Calculated properties

Task: estimate the r²SCAN shifted to the HSE06 gap result for Cr2MgSrO8 (space group P-3m1, #164).
Answer: refractive index at 589 nm (across c) 2.07 and refractive index at 589 nm (along c) 2.04